Simulation summary

When Cl6CuLiRb2 in Fm-3m is calculated with DFT-r2SCAN, the 4p-projected electron count per Rb site in the occupied bands is 6.0, the normalized first moment of the occupied Rb 4p projected density of states about the VBM is -8.50 eV, the 3d-projected electron count per Cu site in the occupied bands is 9.1, the normalized first moment of the occupied Cu 3d projected density of states about the VBM is -3.34 eV, the 3p-projected electron count per Cl site in the occupied bands is 5.6 and the normalized first moment of the occupied Cl 3p projected density of states about the VBM is -1.47 eV.

When Sc3Ni2Au in P4/mmm is calculated with DFT-r2SCAN, the bulk modulus is 116 GPa.

We ran r²SCAN+U+rVV10 shifted to the HSE06 gap on Cs6FeO5Zn in Cm and found that its calculated offset of the absorption onset above the band gap is 0.26 eV, its energy at which direct absorption first reaches 10 per micrometre is 3.84 eV, its direct absorption coefficient at 589 nm is 0.00 per μm and its ideal solar cell efficiency η (thickness L = 0.5 μm, direct absorption) is 6.6 %.

We ran DFT-r2SCAN on Ca2GePt6 in C2/m and found that its calculated E_gap is 0.00 eV.

We ran DFT-r2SCAN on CuNi2RhSc4 in R-3m (remark: metallic, and in good metals electrons carry most of the heat) and found that its Pugh ratio (K/G) is 2.25, its longitudinal acoustic velocity is 5.61 km/s, its shear-wave speed c_s is 2.96 km/s, its Debye-averaged speed of sound is 3.31 km/s, its Debye temperature is 389 K and its minimum lattice thermal conductivity κ_min is 1.0 W/mK.

We ran r²SCAN+rVV10 on As4Ba2Cd2U in C2/m and found that its V/N is 27.6 Å^3/atom.

We ran r²SCAN+rVV10 on Pa2Rb2Te5 in Cmce and found that its J_s is 0.073 T.

We ran DFT-r2SCAN on La3Pd4Zn7 in C2/m and found that its imaginary part of the dielectric constant due to interband transitions at 3 eV is 9.8 and its imaginary part of the dielectric constant due to interband transitions at 5 eV is 6.2.